First-principles data

When CdMgO2 (space group P3m1) is calculated with GGA-PBE (remark: doubtful), the mean electronic relative permittivity is 4.584 and the long-wavelength refractive index (mean over directions) is 2.141. We ran PBE+D3(BJ) on 3R-MoS2 (space group R3m) (-2% biaxial strain in the (0001) plane) and found that its computed smallest direct gap is 2.020 eV. When Si2NbTa2C5 (space group Imm2) is calculated with r2SCAN meta-GGA, the volume is 10.2 Å³ per atom. When KBa2Ta3O9 (space group P-3m1) is calculated with MACE-MPA-0 (machine-learned potential), the volume is 13.8 Å³ per atom. We ran GGA-PBE on InNi2BiSb2 (space group R3m) and found that its density is 8.452 g/cm³, its mean distance to the nearest neighbour is 2.675 Å, its lattice constant a is 4.311 Å, its lattice constant c is 25.08 Å and its mean distance from the Ni site to its first shell of neighbours is 2.748 Å. When Cs2CaZnBr6 (space group Fm-3m) is calculated with GGA-PBE (remark: doubtful), the hole mass (harmonic mean over directions) is 1.246 m_e. When SrMg2N2 (space group P-3m1) (-1.2% isotropic strain within the (0001) plane) is calculated with GGA-PBE, the strain normal to the (0001) plane is 0.664 %. When TaZrCN (space group R3m) is calculated with GGA-PBE, the density of states within about 0.2 eV of the Fermi level is 0.302 states/eV per atom and the mean Fermi velocity is 7.420 10⁵ m/s. When NbVN2 (space group Pmm2) is calculated with SCAN, the computed band gap is 0.00 eV. We ran DFT-LDA on Cd3NiO4 (space group I4mm) (remark: doubtful: it includes the strain energy of another functional's geometry) and found that its formation energy is -0.99 eV per atom. We ran rev-vdW-DF2 on BSb (space group Fmm2) (remark: doubtful) and found that its lattice constant b is 7.689 Å. We ran DFT-LDA on Hf6AlSiC4 (space group P-6m2) and found that its formation energy is -0.91 eV per atom. We ran DFT-LDA on Ti2Pd2AlP (space group R3m) and found that its volume is 16.2 Å³ per atom. We ran r²SCAN+rVV10 on Bi2Sr2MgCu2O8 (space group I4/mmm) (remark: doubtful) and found that its density of states within about 0.4 eV of the Fermi level is 0.153 states/eV per atom. When ordered Al0.75In0.25P (space group P-43m) (+0.5% isotropic strain within the (001) plane) is calculated with GGA-PBEsol (remark: without LO-TO splitting), the highest zone-center phonon frequency is 421 cm⁻¹. When LaAgO3 (space group R-3c) (relaxed from R3c) is calculated with GGA-PBEsol, the formation energy is -1.76 eV per atom.